SrCaY2In4 (R-3m, no. 166) / r2SCAN meta-GGA / electrons per atom (filled shells, Y 4d) 2.0 / band centre from the Fermi level (filled shells, Y 4d) -1.99 eV / electrons per atom (filled shells, In 5s) 1.4 / band centre from the Fermi level (filled shells, In 5s) -5.59 eV / electrons per atom (filled shells, In 5p) 2.5 / band centre from the Fermi level (filled shells, In 5p) -1.82 eV
BeNiGe2O6 (C2/c) / r²SCAN+U / electrons per atom (filled shells, O 2p) 5.1 / band centre from the valence band top (filled shells, O 2p) -2.88 eV
LiCdF3 (P6322) / r2SCAN meta-GGA / electrons per atom (filled shells, Cd 4d) 10 / band centre from the valence band top (filled shells, Cd 4d) -4.74 eV / electrons per atom (filled shells, F 2p) 5.8 / band centre from the valence band top (filled shells, F 2p) -1.72 eV
In2P2O7 (P2_1/c, no. 14) / r2SCAN meta-GGA / electrons per atom (filled shells, In 5s) 1.2 / band centre from the valence band top (filled shells, In 5s) -2.06 eV / electrons per atom (filled shells, In 5p) 0.6 / band centre from the valence band top (filled shells, In 5p) -4.86 eV / electrons per atom (filled shells, P 3p) 1.1 / band centre from the valence band top (filled shells, P 3p) -6.09 eV
La2Ni2Zn (Cmmm, no. 65) / r2SCAN meta-GGA / electrons per atom (filled shells, Zn 3d) 9.9 / band centre from the Fermi level (filled shells, Zn 3d) -7.13 eV
Mg2Pt3O8 (R-3m, no. 166) / r2SCAN meta-GGA / electrons per atom (filled shells, Pt 5d) 7.6 / band centre from the valence band top (filled shells, Pt 5d) -3.63 eV / electrons per atom (filled shells, O 2p) 5.0 / band centre from the valence band top (filled shells, O 2p) -3.78 eV
Lu4O4Se3 (Amm2, no. 38) / r2SCAN meta-GGA / electrons per atom (filled shells, Lu 5d) 1.3 / band centre from the valence band top (filled shells, Lu 5d) -4.26 eV / electrons per atom (filled shells, Lu 4f) 14 / band centre from the valence band top (filled shells, Lu 4f) -4.21 eV / electrons per atom (filled shells, O 2p) 4.9 / band centre from the valence band top (filled shells, O 2p) -4.21 eV
CeTe4Br6 (C2/m) / r²SCAN+rVV10 / electrons per atom (filled shells, Br 4p) 5.3 / band centre from the valence band top (filled shells, Br 4p) -1.63 eV
CsNaSeCl6 (P312) / r²SCAN+rVV10 / electrons per atom (filled shells, Cs 5p) 6.0 / band centre from the valence band top (filled shells, Cs 5p) -6.12 eV / electrons per atom (filled shells, Se 4p) 2.9 / electrons per atom (filled shells, Cl 3p) 5.5 / band centre from the valence band top (filled shells, Cl 3p) -1.20 eV
Ba3CaPb2O6 (P-3m1, no. 164) / r2SCAN meta-GGA / electrons per atom (filled shells, Ba 5p) 5.9 / band centre from the valence band top (filled shells, Ba 5p) -11.33 eV / electrons per atom (filled shells, Pb 6s) 1.5 / band centre from the valence band top (filled shells, Pb 6s) -6.05 eV / electrons per atom (filled shells, Pb 6p) 1.5 / band centre from the valence band top (filled shells, Pb 6p) -2.00 eV
KLi2UCl6 (C2/c, no. 15) / r²SCAN+U / electrons per atom (filled shells, K 3p) 6.0 / band centre from the valence band top (filled shells, K 3p) -14.05 eV / electrons per atom (filled shells, U 6d) 1.6 / electrons per atom (filled shells, U 5f) 3.2 / band centre from the valence band top (filled shells, U 5f) -0.08 eV / electrons per atom (filled shells, Cl 3p) 5.6
Hf2ZrNi4As4 (Pm) / r2SCAN meta-GGA / electrons per atom (filled shells, As 4s) 1.5 / band centre from the Fermi level (filled shells, As 4s) -12.33 eV / electrons per atom (filled shells, As 4p) 3.8 / band centre from the Fermi level (filled shells, As 4p) -4.53 eV